Computed values

Q: What does r2SCAN+rVV10 give for RhNb5Te12 in C2/m?
A: The bulk resistivity times mean free path along the axis where the product is largest is 418 ×10⁻¹⁶ Ω m² and the transport spin polarization Pt is -24 %.

Task: estimate the r2SCAN result for Y2NbFeSi2 in P-4m2.
Answer: Y 4d contribution to N(EF) in states per eV per Y atom 0.60, Nb 4d contribution to N(EF) in states per eV per Nb atom 1.17, Fe 3d contribution to N(EF) in states per eV per Fe atom 0.61 and Si 3p contribution to N(EF) in states per eV per Si atom 0.17

Q: What does r2SCAN+U give for Lu2MnTiO6 in P21/c?
A: The calculated lowest direct bandgap is 2.16 eV.

Q: What does r2SCAN shifted to the HSE06 gap give for Ba2ScPuO6 in Fm-3m?
A: The zero-frequency electronic refractive index is 2.07, the high-frequency dielectric constant is 4.28, the index of refraction at 589 nm is 2.13, the direct absorption edge (α = 1 μm⁻¹) is 2.73 eV, the calculated absorption threshold measured from the band-gap energy is 0.03 eV and the direct absorption edge (α = 10 μm⁻¹) is 4.11 eV.

Q: What does r2SCAN give for CuAuGa in P42/mmc?
A: The Ga quadrupolar coupling magnitude is 65.0 MHz and the maximum gallium nuclear quadrupole resonance (NQR) frequency is 32.8 MHz.

Task: estimate the r2SCAN result for PrRh2Sn4 in Pnma.
Answer: g(EF) 0.30 per eV per atom

Q: What does r2SCAN+rVV10 give for Rb6OsP4 in P63mc?
A: The Os-projected spin moment magnitude from a calculation with spin-orbit coupling is 0.52 Bohr magnetons.

Task: estimate the r2SCAN result for Na4Y3TiS8 in R-3m.
Answer: magnetic moment per atom 0.00 Bohr magnetons per atom

Task: estimate the r2SCAN+rVV10 result for Tl4CeSe4 in C2/m.
Answer: volume per atom 30.3 Å³ per atom

Task: estimate the r2SCAN result for CaLaMg10 in Pmmm.
Answer: L* (CIELAB colour) 87, redness (a*) 1, CIE 1976 b* coordinate -2 and colour coordinate C* (CIELAB) 2

Task: estimate the r2SCAN+rVV10 result for CeCl3F in C2/m.
Answer: formation energy -2.70 eV atom⁻¹

Q: What does r2SCAN give for Tl4Cu3F10 in I4/mmm?
A: The magnetic moment per atom is 0.18 Bohr magnetons per atom.